First-principles data

DFT (r2SCAN) predicts that non-crystalline Si–Al–B–O–N (21.7 at.% Si, 9.5 at.% Al, 8.3 at.% B, 41.8 at.% O and 18.8 at.% N) (remark: a learned potential made the glass) has a DC dielectric constant of 5.661.